Simulation summary

We ran the Boltzmann equation for a metal (on r2SCAN's electron-phonon coupling, with PBEsol's spin-orbit correction) on Au1 Ca1 In2 (Cmcm) and found that its mean free path of electrons at 300 K in r2SCAN, with any correction for spin-orbit coupling is 13.3 nm, its phonon-limited resistivity at 300 K in r2SCAN, with any correction for spin-orbit coupling is 17.38 μΩ cm, its resistivity at 300 K of a square wire 8 nm wide in r2SCAN, with any correction for spin-orbit coupling is 35.4 μΩ cm, its Drude lifetime of the electrons at 300 K in r2SCAN, with any correction for spin-orbit coupling is 15.0 fs, its ratio of the highest to the lowest resistivity by direction is 1.45 and its phonon-limited resistivity at 300 K along the best direction is 14.46 μΩ cm.
When Tm1 Zr5 (P6̄2m) is calculated with phonons alone in r2SCAN, at 300 K, the mean free path of electrons at 300 K in r2SCAN, with any correction for spin-orbit coupling is 5.0 nm and the phonon-limited resistivity at 300 K in r2SCAN, with any correction for spin-orbit coupling is 49.75 μΩ cm.
We ran the Boltzmann equation for a metal (on r2SCAN's electron-phonon coupling, with PBEsol's spin-orbit correction) on Ru5 Sc4 Ta1 (P4/mmm) and found that its mean free path of electrons at 300 K in r2SCAN, with any correction for spin-orbit coupling is 15.8 nm, its phonon-limited resistivity at 300 K in r2SCAN, with any correction for spin-orbit coupling is 7.40 μΩ cm, its resistivity at 300 K of a square wire 8 nm wide in r2SCAN, with any correction for spin-orbit coupling is 12.9 μΩ cm, its Drude lifetime of the electrons at 300 K in r2SCAN, with any correction for spin-orbit coupling is 20.5 fs, its ratio of the highest to the lowest resistivity by direction is 1.38 and its phonon-limited resistivity at 300 K along the best direction is 6.72 μΩ cm.
We ran phonons alone in r2SCAN, at 300 K on ZrSi2 (Cmcm) and found that its mean free path of electrons at 300 K in r2SCAN, with any correction for spin-orbit coupling is 15.0 nm and its phonon-limited resistivity at 300 K is 17.06 μΩ cm. When ZrSi2 (Cmcm) is measured, the resistivity is 35 μΩ cm.
We ran the Boltzmann equation for a metal (on r2SCAN's electron-phonon coupling, with PBEsol's spin-orbit correction) on Mg1 Pt7 (Fm3̄m) and found that its mean free path of electrons at 300 K in r2SCAN, with any correction for spin-orbit coupling is 5.4 nm, its phonon-limited resistivity at 300 K in r2SCAN, with any correction for spin-orbit coupling is 16.64 μΩ cm, its resistivity at 300 K of a square wire 8 nm wide in r2SCAN, with any correction for spin-orbit coupling is 26.6 μΩ cm, its Drude lifetime of the electrons at 300 K in r2SCAN, with any correction for spin-orbit coupling is 9.1 fs, its ratio of the highest to the lowest resistivity by direction in r2SCAN, with any correction for spin-orbit coupling is 1.00 and its phonon-limited resistivity at 300 K along the best direction in r2SCAN, with any correction for spin-orbit coupling is 16.64 μΩ cm.
We ran the Boltzmann equation for a metal (on r2SCAN's electron-phonon coupling, with PBEsol's spin-orbit correction) on BaPtIn2 (Cmcm) and found that its mean free path of electrons at 300 K in r2SCAN, with any correction for spin-orbit coupling is 7.5 nm, its phonon-limited resistivity at 300 K in r2SCAN, with any correction for spin-orbit coupling is 33.43 μΩ cm, its resistivity at 300 K of a square wire 8 nm wide in r2SCAN, with any correction for spin-orbit coupling is 52.5 μΩ cm, its Drude lifetime of the electrons at 300 K is 11.5 fs, its ratio of the highest to the lowest resistivity by direction in r2SCAN, with any correction for spin-orbit coupling is 1.39 and its phonon-limited resistivity at 300 K along the best direction in r2SCAN, with any correction for spin-orbit coupling is 29.12 μΩ cm.
When N2 Si1 Ti3 (P6₃/mmc) is calculated with phonons alone in r2SCAN, at 300 K, the mean free path of electrons at 300 K in r2SCAN, with any correction for spin-orbit coupling is 3.5 nm and the phonon-limited resistivity at 300 K is 52.74 μΩ cm.
We ran phonons alone in r2SCAN, at 300 K on Nb5Si3 (I4/mcm) and found that its mean free path of electrons at 300 K in r2SCAN, with any correction for spin-orbit coupling is 7.4 nm and its phonon-limited resistivity at 300 K in r2SCAN, with any correction for spin-orbit coupling is 25.41 μΩ cm.
We ran phonons alone in r2SCAN, at 300 K on Ru1 Tm2 (I4/mcm) and found that its mean free path of electrons at 300 K in r2SCAN, with any correction for spin-orbit coupling is 7.7 nm and its phonon-limited resistivity at 300 K is 31.61 μΩ cm.
We ran the Boltzmann equation for a metal (on r2SCAN's electron-phonon coupling, with PBEsol's spin-orbit correction) on ordered Zr₀.₅Ti₀.₅Te₂ (P2/m) (remark: relaxed again to a volume 9% larger than its try's) and found that its mean free path of electrons at 300 K in r2SCAN, with any correction for spin-orbit coupling is 3.4 nm and its phonon-limited resistivity at 300 K in r2SCAN, with any correction for spin-orbit coupling is 189.42 μΩ cm.
When Ca6 Mg2 O1 (Fm3̄m) is calculated with phonons alone in r2SCAN, at 300 K, the mean free path of electrons at 300 K in r2SCAN, with any correction for spin-orbit coupling is 6.0 nm and the phonon-limited resistivity at 300 K in r2SCAN, with any correction for spin-orbit coupling is 34.81 μΩ cm.
When Au1 In4 Ir1 (P4/mmm) is calculated with the Boltzmann equation for a metal (on r2SCAN's electron-phonon coupling, with PBEsol's spin-orbit correction), the mean free path of electrons at 300 K in r2SCAN, with any correction for spin-orbit coupling is 10.0 nm, the phonon-limited resistivity at 300 K is 12.16 μΩ cm, the resistivity at 300 K of a square wire 8 nm wide in r2SCAN, with any correction for spin-orbit coupling is 23.7 μΩ cm, the Drude lifetime of the electrons at 300 K in r2SCAN, with any correction for spin-orbit coupling is 10.4 fs, the ratio of the highest to the lowest resistivity by direction in r2SCAN, with any correction for spin-orbit coupling is 1.25 and the phonon-limited resistivity at 300 K along the best direction in r2SCAN, with any correction for spin-orbit coupling is 11.34 μΩ cm.
When O1 Zr3 (R32) is calculated with phonons alone in r2SCAN, at 300 K, the mean free path of electrons at 300 K in r2SCAN, with any correction for spin-orbit coupling is 4.6 nm and the phonon-limited resistivity at 300 K in r2SCAN, with any correction for spin-orbit coupling is 101.79 μΩ cm.
When C1 Ta1 V2 (Cmcm) is calculated with the Boltzmann equation for a metal (on r2SCAN's electron-phonon coupling, with PBEsol's spin-orbit correction), the mean free path of electrons at 300 K in r2SCAN, with any correction for spin-orbit coupling is 10.4 nm, the phonon-limited resistivity at 300 K in r2SCAN, with any correction for spin-orbit coupling is 15.22 μΩ cm, the resistivity at 300 K of a square wire 8 nm wide in r2SCAN, with any correction for spin-orbit coupling is 35.0 μΩ cm, the Drude lifetime of the electrons at 300 K is 21.1 fs, the ratio of the highest to the lowest resistivity by direction in r2SCAN, with any correction for spin-orbit coupling is 1.05 and the phonon-limited resistivity at 300 K along the best direction in r2SCAN, with any correction for spin-orbit coupling is 14.83 μΩ cm.
When Hf1 Ir2 Zn1 (Fm3̄m) is calculated with the Boltzmann equation for a metal (on r2SCAN's electron-phonon coupling, with PBEsol's spin-orbit correction), the mean free path of electrons at 300 K in r2SCAN, with any correction for spin-orbit coupling is 67.1 nm, the phonon-limited resistivity at 300 K is 9.87 μΩ cm, the resistivity at 300 K of a square wire 8 nm wide in r2SCAN, with any correction for spin-orbit coupling is 84.6 μΩ cm, the Drude lifetime of the electrons at 300 K in r2SCAN, with any correction for spin-orbit coupling is 91.7 fs, the ratio of the highest to the lowest resistivity by direction in r2SCAN, with any correction for spin-orbit coupling is 1.00 and the phonon-limited resistivity at 300 K along the best direction in r2SCAN, with any correction for spin-orbit coupling is 9.87 μΩ cm.
When Ag4 Ca1 Y3 (P4/mmm) is calculated with phonons alone in r2SCAN, at 300 K, the mean free path of electrons at 300 K in r2SCAN, with any correction for spin-orbit coupling is 7.1 nm and the phonon-limited resistivity at 300 K is 18.02 μΩ cm.
We ran the Boltzmann equation for a metal (on r2SCAN's electron-phonon coupling, with PBEsol's spin-orbit correction) on Ti3Ta2C4 (C2/m) and found that its mean free path of electrons at 300 K in r2SCAN, with any correction for spin-orbit coupling is 7.4 nm, its phonon-limited resistivity at 300 K in r2SCAN, with any correction for spin-orbit coupling is 34.23 μΩ cm, its resistivity at 300 K of a square wire 8 nm wide in r2SCAN, with any correction for spin-orbit coupling is 42.1 μΩ cm, its Drude lifetime of the electrons at 300 K in r2SCAN, with any correction for spin-orbit coupling is 17.2 fs, its ratio of the highest to the lowest resistivity by direction in r2SCAN, with any correction for spin-orbit coupling is 2.21 and its phonon-limited resistivity at 300 K along the best direction in r2SCAN, with any correction for spin-orbit coupling is 24.99 μΩ cm.
When Ir1 Li1 (P6̄m2) is calculated with the Boltzmann equation for a metal (on r2SCAN's electron-phonon coupling, with PBEsol's spin-orbit correction), the mean free path of electrons at 300 K in r2SCAN, with any correction for spin-orbit coupling is 7.0 nm, the phonon-limited resistivity at 300 K in r2SCAN, with any correction for spin-orbit coupling is 16.21 μΩ cm, the resistivity at 300 K of a square wire 8 nm wide in r2SCAN, with any correction for spin-orbit coupling is 16.2 μΩ cm, the Drude lifetime of the electrons at 300 K in r2SCAN, with any correction for spin-orbit coupling is 9.6 fs, the ratio of the highest to the lowest resistivity by direction is 98.72 and the phonon-limited resistivity at 300 K along the best direction is 10.86 μΩ cm.
When Hf2 N2 Zr1 (R3̄m) is calculated with the Boltzmann equation for a metal (on r2SCAN's electron-phonon coupling, with PBEsol's spin-orbit correction), the mean free path of electrons at 300 K in r2SCAN, with any correction for spin-orbit coupling is 6.4 nm, the phonon-limited resistivity at 300 K is 35.44 μΩ cm, the resistivity at 300 K of a square wire 8 nm wide in r2SCAN, with any correction for spin-orbit coupling is 40.8 μΩ cm, the Drude lifetime of the electrons at 300 K in r2SCAN, with any correction for spin-orbit coupling is 12.7 fs, the ratio of the highest to the lowest resistivity by direction in r2SCAN, with any correction for spin-orbit coupling is 1.91 and the phonon-limited resistivity at 300 K along the best direction in r2SCAN, with any correction for spin-orbit coupling is 24.16 μΩ cm.
We ran phonons alone in r2SCAN, at 300 K on inverse perovskite Sc₃AlN and found that its mean free path of electrons at 300 K in r2SCAN, with any correction for spin-orbit coupling is 8.8 nm and its phonon-limited resistivity at 300 K in r2SCAN, with any correction for spin-orbit coupling is 22.53 μΩ cm.
When In1 Tc1 Zr2 (P4/mmm) is calculated with phonons alone in r2SCAN, at 300 K, the mean free path of electrons at 300 K in r2SCAN, with any correction for spin-orbit coupling is 12.3 nm and the phonon-limited resistivity at 300 K in r2SCAN, with any correction for spin-orbit coupling is 32.63 μΩ cm.
We ran the Boltzmann equation for a metal (on r2SCAN's electron-phonon coupling, with PBEsol's spin-orbit correction) on Bi1 In4 Te3 (I4/mmm) and found that its mean free path of electrons at 300 K in r2SCAN, with any correction for spin-orbit coupling is 6.5 nm, its phonon-limited resistivity at 300 K in r2SCAN, with any correction for spin-orbit coupling is 24.67 μΩ cm, its resistivity at 300 K of a square wire 8 nm wide in r2SCAN, with any correction for spin-orbit coupling is 34.6 μΩ cm, its Drude lifetime of the electrons at 300 K in r2SCAN, with any correction for spin-orbit coupling is 6.3 fs, its ratio of the highest to the lowest resistivity by direction is 1.19 and its phonon-limited resistivity at 300 K along the best direction is 23.35 μΩ cm.
When Ba2 K1 O1 (Cmme) is calculated with phonons alone in r2SCAN, at 300 K, the mean free path of electrons at 300 K in r2SCAN, with any correction for spin-orbit coupling is 15.8 nm and the phonon-limited resistivity at 300 K in r2SCAN, with any correction for spin-orbit coupling is 24.45 μΩ cm.
When N4 Sc4 Zr1 (I4/m) is calculated with phonons alone in r2SCAN, at 300 K, the mean free path of electrons at 300 K in r2SCAN, with any correction for spin-orbit coupling is 8.7 nm and the phonon-limited resistivity at 300 K in r2SCAN, with any correction for spin-orbit coupling is 27.09 μΩ cm.
When In1 La2 Pd2 (P4/mbm) is calculated with phonons alone in r2SCAN, at 300 K, the mean free path of electrons at 300 K in r2SCAN, with any correction for spin-orbit coupling is 3.6 nm and the phonon-limited resistivity at 300 K is 56.69 μΩ cm.
When Al1 Mg4 Sc3 (Immm) is calculated with phonons alone in r2SCAN, at 300 K, the mean free path of electrons at 300 K in r2SCAN, with any correction for spin-orbit coupling is 7.2 nm and the phonon-limited resistivity at 300 K in r2SCAN, with any correction for spin-orbit coupling is 27.84 μΩ cm.
When Ta1 Tc2 Ti1 (Fm3̄m) is calculated with the Boltzmann equation for a metal (on r2SCAN's electron-phonon coupling, with PBEsol's spin-orbit correction), the mean free path of electrons at 300 K in r2SCAN, with any correction for spin-orbit coupling is 9.8 nm, the phonon-limited resistivity at 300 K in r2SCAN, with any correction for spin-orbit coupling is 9.98 μΩ cm, the resistivity at 300 K of a square wire 8 nm wide in r2SCAN, with any correction for spin-orbit coupling is 20.8 μΩ cm, the Drude lifetime of the electrons at 300 K in r2SCAN, with any correction for spin-orbit coupling is 12.6 fs, the ratio of the highest to the lowest resistivity by direction in r2SCAN, with any correction for spin-orbit coupling is 1.00 and the phonon-limited resistivity at 300 K along the best direction in r2SCAN, with any correction for spin-orbit coupling is 9.98 μΩ cm.
We ran the Boltzmann equation for a metal (on r2SCAN's electron-phonon coupling, with PBEsol's spin-orbit correction) on Si1 Ta2 V3 (P6₃/mmc) and found that its mean free path of electrons at 300 K in r2SCAN, with any correction for spin-orbit coupling is 1.8 nm, its phonon-limited resistivity at 300 K in r2SCAN, with any correction for spin-orbit coupling is 87.55 μΩ cm, its resistivity at 300 K of a square wire 8 nm wide in r2SCAN, with any correction for spin-orbit coupling is 72.7 μΩ cm, its Drude lifetime of the electrons at 300 K is 5.37 fs, its ratio of the highest to the lowest resistivity by direction in r2SCAN, with any correction for spin-orbit coupling is 1.68 and its phonon-limited resistivity at 300 K along the best direction in r2SCAN, with any correction for spin-orbit coupling is 63.84 μΩ cm.
We ran phonons alone in r2SCAN, at 300 K on N3 Ti2 Y1 (P3̄m1) and found that its mean free path of electrons at 300 K in r2SCAN, with any correction for spin-orbit coupling is 4.3 nm and its phonon-limited resistivity at 300 K in r2SCAN, with any correction for spin-orbit coupling is 33.33 μΩ cm.
When PtAu (R-3m) is calculated with the Boltzmann equation for a metal (on r2SCAN's electron-phonon coupling, with PBEsol's spin-orbit correction), the mean free path of electrons at 300 K in r2SCAN, with any correction for spin-orbit coupling is 20.0 nm, the phonon-limited resistivity at 300 K is 5.85 μΩ cm, the resistivity at 300 K of a square wire 8 nm wide in r2SCAN, with any correction for spin-orbit coupling is 13.0 μΩ cm, the Drude lifetime of the electrons at 300 K in r2SCAN, with any correction for spin-orbit coupling is 22.2 fs, the ratio of the highest to the lowest resistivity by direction in r2SCAN, with any correction for spin-orbit coupling is 1.10 and the phonon-limited resistivity at 300 K along the best direction in r2SCAN, with any correction for spin-orbit coupling is 5.48 μΩ cm. In the lab, Au0.5Pt0.5 (alloy) shows a resistivity of 43.5 μΩ cm (quenched single-phase solid solution, approximate maximum near 50% Au).
We ran phonons alone in r2SCAN, at 300 K on N1 Zr2 (P4₂/mnm) and found that its mean free path of electrons at 300 K in r2SCAN, with any correction for spin-orbit coupling is 5.8 nm and its phonon-limited resistivity at 300 K in r2SCAN, with any correction for spin-orbit coupling is 27.27 μΩ cm.
When Ag6 Zn7 (R3̄m) is calculated with phonons alone in r2SCAN, at 300 K, the mean free path of electrons at 300 K in r2SCAN, with any correction for spin-orbit coupling is 12.8 nm and the phonon-limited resistivity at 300 K in r2SCAN, with any correction for spin-orbit coupling is 13.93 μΩ cm.